Computed values

LAK run on substitutional C_O in the O-enriched (+5.6 O/nm²) Mo(110)/m-HfO2(010)/Mo(110) junction, 10.0 Å from the electrode's outer plane at interface 1, in the monoclinic HfO2, at a site bonded to 3 Hf, 9.4×10¹³ per cm² (remark: one site in one model) finished: defect charge state in electronic equilibrium with the electrode = -2 e, ΔN_Bader of the electrode due to the defect (positive for electrons gained) = -0.79, atoms-in-molecules (AIM) net charge on the carbon atom = -1.88 e